Computed values

compound, symmetry, theory, result
MgZn2CrN4, Pmn21, r²SCAN, √⟨u²⟩ per Cartesian component for Mg at 0 K 0.052 Å; √⟨u²⟩ per Cartesian component for Zn at 0 K 0.042 Å; √⟨u²⟩ per Cartesian component for Cr at 0 K 0.034 Å; √⟨u²⟩ per Cartesian component for N at 0 K 0.053 Å
monoclinic Ba₄Mg(CN₂)₄F₂, "P2₁/c, monoclinic", r²SCAN, √⟨u²⟩ per Cartesian component for Ba at 0 K 0.039 Å; √⟨u²⟩ per Cartesian component for Mg at 0 K 0.055 Å; √⟨u²⟩ per Cartesian component for C at 0 K 0.058 Å; √⟨u²⟩ per Cartesian component for N at 0 K 0.069 Å; √⟨u²⟩ per Cartesian component for F at 0 K 0.066 Å
cubic DyNi₄Cd, "F4̄3m, cubic", r²SCAN, √⟨u²⟩ per Cartesian component for Dy at 0 K 0.032 Å; √⟨u²⟩ per Cartesian component for Ni at 0 K 0.042 Å; √⟨u²⟩ per Cartesian component for Cd at 0 K 0.037 Å
tetragonal Na₂SrP₄O₁₂, "P4/nbm, tetragonal", r²SCAN, √⟨u²⟩ per Cartesian component for Na at 0 K 0.073 Å; √⟨u²⟩ per Cartesian component for Sr at 0 K 0.040 Å; √⟨u²⟩ per Cartesian component for P at 0 K 0.042 Å; √⟨u²⟩ per Cartesian component for O at 0 K 0.059 Å
tetragonal InGeWO₆, "P4₂nm, tetragonal", r²SCAN+U, √⟨u²⟩ per Cartesian component for In at 0 K 0.031 Å; √⟨u²⟩ per Cartesian component for Ge at 0 K 0.033 Å; √⟨u²⟩ per Cartesian component for W at 0 K 0.025 Å; √⟨u²⟩ per Cartesian component for O at 0 K 0.052 Å
tetragonal Cu₂InAlS₄, "I4̄2m, tetragonal", r²SCAN, √⟨u²⟩ per Cartesian component for Cu at 0 K 0.054 Å; √⟨u²⟩ per Cartesian component for In at 0 K 0.041 Å; √⟨u²⟩ per Cartesian component for Al at 0 K 0.051 Å; √⟨u²⟩ per Cartesian component for S at 0 K 0.050 Å
orthorhombic RbP₄N₇, "Pnma, orthorhombic", r²SCAN, √⟨u²⟩ per Cartesian component for Rb at 0 K 0.046 Å; √⟨u²⟩ per Cartesian component for P at 0 K 0.037 Å; √⟨u²⟩ per Cartesian component for N at 0 K 0.053 Å
MnSn2, I4/mcm, r²SCAN, √⟨u²⟩ per Cartesian component for Mn at 0 K 0.046 Å; √⟨u²⟩ per Cartesian component for Sn at 0 K 0.042 Å